Calculated properties

| Compound | System | Theory | Remark | Result |
|---|---|---|---|---|
| amorphous indium-zinc oxide (1:3 In:Zn) | In atom (bonded to 5 O at 2.03 to 2.35 Å), quenched structure 4, no defects | LAK on r2SCAN geometries | such values missed their lab check, which had only other elements; a learned potential made the glass | ¹¹⁵In NMR quadrupolar coupling parameter C_Q 283 MHz |
| low-density a-InGaZnO$_4$ (ρ = 5.24 g/cm³) | In atom (bonded to 5 O at 2.06 to 2.26 Å), quenched structure 2, no defects | r2SCAN | such values missed their lab check, which had only other elements; a learned potential made the glass | ¹¹⁵In NMR quadrupolar coupling parameter C_Q 227 MHz; quadrupolar asymmetry 0.56 |
| amorphous oxide with a metal composition of In:Ga:Zn = 4:2:3 | In atom (bonded to 6 O at 2.08 to 2.29 Å), quenched structure 5, no defects | HSE06 on r2SCAN geometries | such values missed their lab check, which had only other elements; a learned potential made the glass | ¹¹⁵In NMR quadrupolar coupling parameter C_Q -271 MHz |
| amorphous oxide with a metal composition of In:Ga:Zn = 5:1:3 | In atom (bonded to 6 O; 3.37 Å from the defect) at interstitial H (charge +1; as a hydroxyl; nearest metals In at 2.3 Å, In at 2.5 Å, In at 2.6 Å, Ga at 2.6 Å and In at 3.2 Å) | HSE06 on r2SCAN geometries | such values missed their lab check, which had only other elements; a learned potential made the glass | ¹¹⁵In NMR quadrupolar coupling parameter C_Q 171 MHz |
| am-In$_2$O$_3$ | In atom (bonded to 5 O; 3.93 Å from the defect) at an O vacancy (charge 0; the missing O was bonded to 4 In; nearest metals In at 1.8 Å, In at 2.0 Å, In at 2.6 Å, In at 3.0 Å and In at 3.7 Å) | HSE06 on r2SCAN geometries | such values missed their lab check, which had only other elements; a learned potential made the glass; it may ionize in a larger cell | ¹¹⁵In NMR quadrupolar coupling parameter C_Q -264 MHz |
| amorphous indium-gallium oxide (2:1 In:Ga) | In atom (bonded to 5 O; 3.11 Å from the defect) at interstitial H (charge -1; as a hydroxyl; nearest metals Ga at 2.4 Å, In at 2.6 Å, In at 2.6 Å, Ga at 2.8 Å and In at 2.9 Å) | LAK on r2SCAN geometries | such values missed their lab check, which had only other elements; a learned potential made the glass; metals trap two of the electrons, and in HSE06 such forms are almost never as stable as charge +1 | ¹¹⁵In NMR quadrupolar coupling parameter C_Q 110 MHz |
| amorphous indium-gallium oxide (1:1 In:Ga) | In atom (bonded to 6 O at 2.13 to 2.45 Å), quenched structure 1, no defects | LAK on r2SCAN geometries | such values missed their lab check, which had only other elements; a learned potential made the glass | ¹¹⁵In NMR quadrupolar coupling parameter C_Q 125 MHz |
| amorphous In-Ga-Zn oxide (In:Ga:Zn = 2:1:1) | In atom (bonded to 5 O; 2.61 Å from the defect) at interstitial H (charge -1; as a hydroxyl; nearest metals Zn at 2.5 Å, Zn at 2.6 Å, In at 2.6 Å, In at 2.8 Å and Ga at 2.8 Å) | r2SCAN | such values missed their lab check, which had only other elements; a learned potential made the glass; metals trap two of the electrons, and in HSE06 such forms are almost never as stable as charge +1; includes a lasting rearrangement of the glass | ¹¹⁵In NMR quadrupolar coupling parameter C_Q -147 MHz; quadrupolar asymmetry 0.05 |
| amorphous oxide with a metal composition of In:Ga:Zn = 3:2:1 | In atom (bonded to 5 O at 2.03 to 2.36 Å), quenched structure 2, no defects | r2SCAN with semicore states | such values missed their lab check, which had only other elements; a learned potential made the glass | ¹¹⁵In NMR quadrupolar coupling parameter C_Q -176 MHz |
| amorphous oxide with a metal composition of In:Ga:Zn = 2:2:1 | In atom (bonded to 5 O and 1 H; to 5 O without the defect; 1.90 Å from the defect) at interstitial H (charge -1; as H on metal; nearest metals In at 1.8 Å, In at 1.9 Å, Ga at 2.7 Å, Ga at 3.2 Å and In at 3.4 Å) | LAK on r2SCAN geometries | such values missed their lab check, which had only other elements; a learned potential made the glass; usually not the lowest form at this charge | ¹¹⁵In NMR quadrupolar coupling parameter C_Q 192 MHz |
| amorphous oxide with a metal composition of In:Ga:Zn = 4:1:1 | In atom (bonded to 5 O; 3.71 Å from the defect) at interstitial H (charge -1; as a hydroxyl; nearest metals Zn at 2.2 Å, In at 2.4 Å, In at 2.6 Å, Ga at 2.7 Å and Zn at 3.2 Å) | HSE06 on r2SCAN geometries | such values missed their lab check, which had only other elements; a learned potential made the glass; the structure isn't a minimum in HSE06; metals trap two of the electrons, and in HSE06 such forms are almost never as stable as charge +1; includes a lasting rearrangement of the glass | ¹¹⁵In NMR quadrupolar coupling parameter C_Q -72 MHz |
| amorphous oxide with a metal composition of In:Ga:Zn = 1:3:2 | In atom (bonded to 5 O at 2.00 to 2.24 Å), quenched structure 2, no defects | r2SCAN with semicore states | such values missed their lab check, which had only other elements; a learned potential made the glass | ¹¹⁵In NMR quadrupolar coupling parameter C_Q -270 MHz |
| amorphous oxide with a metal composition of In:Ga:Zn = 10:1:1 | In atom (bonded to 6 O; 3.53 Å from the defect) at interstitial H (charge +1; as a hydroxyl; nearest metals In at 2.5 Å, In at 2.6 Å, Zn at 2.8 Å, In at 3.1 Å and Ga at 3.3 Å) | LAK on r2SCAN geometries | such values missed their lab check, which had only other elements; a learned potential made the glass | ¹¹⁵In NMR quadrupolar coupling parameter C_Q -224 MHz |
| amorphous oxide with a metal composition of In:Ga:Zn = 2:1:2 | In atom (bonded to 5 O at 2.02 to 2.26 Å), quenched structure 4, no defects | r2SCAN | such values missed their lab check, which had only other elements; a learned potential made the glass | ¹¹⁵In NMR quadrupolar coupling parameter C_Q 220 MHz; quadrupolar asymmetry 0.26 |
| amorphous In-Ga-Zn oxide (In:Ga:Zn = 1:3:6) | In atom (bonded to 5 O; 3.84 Å from the defect) at an O vacancy holding one H (charge +1; as H on metal; the missing O was bonded to 1 Ga and 3 Zn; nearest metals Ga at 1.7 Å, Zn at 2.1 Å, Zn at 2.4 Å, Zn at 2.8 Å and Zn at 3.3 Å) | r2SCAN | such values missed their lab check, which had only other elements; a learned potential made the glass; the sign means little, as η is near 1 | ¹¹⁵In NMR quadrupolar coupling parameter C_Q 177 MHz; quadrupolar asymmetry 0.90 |
| amorphous oxide with a metal composition of In:Ga:Zn = 3:1:2 | In atom (bonded to 6 O; 3.53 Å from the defect) at an O vacancy holding one H (charge -1; as H on metal; the missing O was bonded to 3 In and 1 Zn; nearest metals Zn at 1.7 Å, In at 2.1 Å, In at 2.4 Å, In at 2.5 Å and In at 3.5 Å) | HSE06 on r2SCAN geometries | such values missed their lab check, which had only other elements; a learned potential made the glass; it may ionize in a larger cell; metals trap two of the electrons, and in HSE06 such forms are almost never as stable as charge +1 | ¹¹⁵In NMR quadrupolar coupling parameter C_Q 99 MHz |
| amorphous oxide with a metal composition of In:Ga:Zn = 3:1:1 | In atom (bonded to 5 O at 2.05 to 2.17 Å), quenched structure 1, no defects | HSE06 on r2SCAN geometries | such values missed their lab check, which had only other elements; a learned potential made the glass | ¹¹⁵In NMR quadrupolar coupling parameter C_Q 161 MHz |
| amorphous indium-zinc oxide (1:1 In:Zn) | In atom (bonded to 6 O; 3.55 Å from the defect) at an O vacancy (charge +2; the missing O was bonded to 4 In; nearest metals In at 1.8 Å, In at 2.3 Å, In at 2.7 Å, In at 2.7 Å and In at 3.4 Å) | r2SCAN | such values missed their lab check, which had only other elements; a learned potential made the glass; the structure isn't a minimum in HSE06; includes a lasting rearrangement of the glass | ¹¹⁵In NMR quadrupolar coupling parameter C_Q 214 MHz; quadrupolar asymmetry 0.82 |
| amorphous oxide with a metal composition of In:Ga:Zn = 5:1:6 | In atom (bonded to 5 O; to 6 O without the defect; 3.51 Å from the defect) at an O vacancy holding two H (charge 0; as two H on metals; the missing O was bonded to 1 In, 1 Ga and 1 Zn; nearest metals Zn at 1.9 Å, Ga at 1.9 Å, In at 2.3 Å, Zn at 3.4 Å and Zn at 3.5 Å) | r2SCAN | such values missed their lab check, which had only other elements; a learned potential made the glass; the sign means little, as η is near 1 | ¹¹⁵In NMR quadrupolar coupling parameter C_Q 205 MHz; quadrupolar asymmetry 0.97 |
| amorphous indium-gallium oxide (3:1 In:Ga) | In atom (bonded to 6 O; 3.60 Å from the defect) at interstitial H (charge -1; as a hydroxyl; nearest metals In at 2.6 Å, In at 2.8 Å, In at 2.8 Å, In at 2.9 Å and Ga at 3.0 Å) | LAK on r2SCAN geometries | such values missed their lab check, which had only other elements; a learned potential made the glass; the structure isn't a minimum in HSE06; it may ionize in a larger cell; metals trap two of the electrons, and in HSE06 such forms are almost never as stable as charge +1; includes a lasting rearrangement of the glass | ¹¹⁵In NMR quadrupolar coupling parameter C_Q -183 MHz |
| amorphous indium-zinc oxide (2:1 In:Zn) | In atom (bonded to 5 O at 2.08 to 2.25 Å), quenched structure 2, no defects | r2SCAN | such values missed their lab check, which had only other elements; a learned potential made the glass | ¹¹⁵In NMR quadrupolar coupling parameter C_Q 194 MHz; quadrupolar asymmetry 0.66 |
| amorphous indium-zinc oxide (5:1 In:Zn) | In atom (bonded to 6 O; 3.03 Å from the defect) at interstitial H (charge +1; as a hydroxyl; nearest metals In at 2.5 Å, In at 2.6 Å, In at 2.7 Å, In at 2.9 Å and In at 3.0 Å) | HSE06 on r2SCAN geometries | such values missed their lab check, which had only other elements; a learned potential made the glass | ¹¹⁵In NMR quadrupolar coupling parameter C_Q 226 MHz |